Simulation summary

crystal & symmetry & system & functional & result \\
\hline
Ir$_3$RuSi$_2$ & Pmc2$_1$ & gold-on-iridium substitution (Au$_\text{Ir}$) (next to 6 Ir, 2 Ru and 5 Si), 1 in 12 & DFT (r2SCAN) & DOS near E$_F$ (about ±0.4 eV) 0.465 states/eV per atom \\
nickel monoselenide & P$\bar{3}$m1 & neutral nickel vacancy defect (Vac$_\text{Ni}$), 36-atom cell & r²SCAN+rVV10 & DOS near E$_F$ (about ±0.4 eV) 0.843 states/eV per atom \\
Sr2IrPt3Ge4 & P-4m2 & neutral Ge interstitial, 30-atom cell & DFT (r2SCAN) & DOS near E$_F$ (about ±0.4 eV) 0.399 states/eV per atom \\
Nb$_3$Ti$_3$Hf$_2$C$_4$ & P3m1 & neutral titanium vacancy defect (Vac$_\text{Ti}$) (site 1 of 3), 48-atom cell & r²SCAN+SOC & DOS near E$_F$ (about ±0.4 eV) 0.566 states/eV per atom \\
Al$_{10}$Ni$_3$CoTi$_2$ & Amm2 & - & HSE12s & DOS near E$_F$ (about ±0.4 eV) 0.233 states/eV per atom; energy relative to the composition-weighted average of TiNi$_2$Al$_5$ and TiCo$_2$Al$_5$ in their I4/mmm forms 7.615 meV atom⁻¹ \\
Nb$_4$Ta$_{16}$C$_{15}$S & Cm & - & optB88-vdW & DOS near E$_F$ (about ±0.4 eV) 0.364 states/eV per atom \\
In$_4$Sb$_3$AsSn$_4$S$_4$ & R3m & - & DFT-PBEsol & DOS near E$_F$ (about ±0.4 eV) 0.110 states/eV per atom; energy relative to the composition-weighted average of InSbSnS and InAsSnS in their R3m forms 1.737 meV atom⁻¹ \\
Hg$_2$CdMgTe$_4$ & P4mm & - & mBEEF & DOS near E$_F$ (about ±0.4 eV) 0.419 states/eV per atom \\
Lu$_4$Se$_3$S & Pm$\bar{3}$m & - & hybrid DFT (HSE06) & DOS near E$_F$ (about ±0.4 eV) 0.362 states/eV per atom; energy relative to the composition-weighted average of LuS and LuSe in their Fm$\bar{3}$m forms 20.25 meV atom⁻¹ \\
LaPt2Zn2 & I4/mmm & Cd substituting for Zn, 1 in 10 & DFT (r2SCAN) & DOS near E$_F$ (about ±0.4 eV) 0.427 states/eV per atom \\
ZnNbTi$_2$ & P4/mmm & neutral titanium vacancy defect (Vac$_\text{Ti}$), 32-atom cell & DFT (r2SCAN) & DOS near E$_F$ (about ±0.4 eV) 1.009 states/eV per atom \\
GeSi$_3$C$_3$Sn & P1 & neutral tin interstitial (Sn$_\text{i}$), 32-atom cell & r²SCAN+SOC & DOS near E$_F$ (about ±0.4 eV) 0.131 states/eV per atom \\
In$_3$Ba$_7$O$_2$ & P2/m & yttrium-on-barium substitution (Y$_\text{Ba}$) (site 3 of 4), 1 in 14 & r²SCAN+D3(BJ)-ATM & DOS near E$_F$ (about ±0.4 eV) 0.454 states/eV per atom \\
La6NO5 & C2/m & - & DFT (r2SCAN) & DOS near E$_F$ (about ±0.4 eV) 0.419 states/eV per atom \\
Zn$_8$Cu$_4$Ag & C2/m & neutral zinc vacancy defect (Vac$_\text{Zn}$) (site 3 of 4), 26-atom cell & DFT (LDA) & DOS near E$_F$ (about ±0.4 eV) 0.268 states/eV per atom \\
Mo$_2$Nb$_2$S$_3$Se$_5$ & Cm & phosphorus-on-selenium substitution (P$_\text{Se}$) (site 1 of 5), 1 in 15 & r²SCAN+D3(BJ) & DOS near E$_F$ (about ±0.4 eV) 0.405 states/eV per atom \\